Computed values

compound	space group	method	remark	result
Cs₂ZrCl₄Br₂	C2/m, No. 12	HSE	doubtful	harmonic mean of the directional hole effective masses 3.197 m_e
Cd₃Hg₂STe₄	R3m, No. 160	PET-OMat-S (machine-learned potential)	without LO-TO splitting	highest optical phonon frequency at Γ 227 cm⁻¹